At the HSE06 level, RuLi2RbCl8 (P-1) shows a calculated E_g (direct) of 0.91 eV. According to r2SCAN, Nb16Li15O48 (R3) has a Nb 4d electron count per atom (filled states) of 2.5, a centroid of the occupied Nb 4d PDOS (E_F = 0) of -3.31 eV, an O 2p electron count per atom (filled states) of 4.9 and a centroid of the occupied O 2p PDOS (E_F = 0) of -1.88 eV. At the r2SCAN level, PbAu2P2 (Cmcm) shows a N(E_F) with SOC of 0.32 per eV per atom. According to r2SCAN, Au2Pd2Ca7 (Imm2) has a minimum calcium–palladium bond distance d_min of 2.94 Å and a minimum calcium–gold bond distance d_min of 3.04 Å. At the r2SCAN level, RhPd3Cu12 (P4/mmm) shows a L* (CIELAB colour) of 83, a color coordinate a* of 0.00, a color parameter b* of 6 and a colour coordinate C* (CIELAB) of 6. At the r2SCAN level, Ca3CuSi3 (C2/m) shows a single-crystal elastic constant C11 of 108 GPa, a single-crystal elastic constant C12 of 34.8 GPa, a single-crystal elastic constant C13 of 18.0 GPa, a single-crystal elastic constant C22 of 127 GPa, a single-crystal elastic constant C23 of 32.3 GPa and a single-crystal elastic constant C33 of 121 GPa. According to r2SCAN, the 193Ir Mössbauer effect in Ir2RhTi3 (Cmmm) has a ⟨δ⟩ relative to Ir metal of 1.42 mm/s. At the r2SCAN level, Ga2ZnIr2 (P4/mbm) shows a mean atomic volume of 14.9 Å³/atom.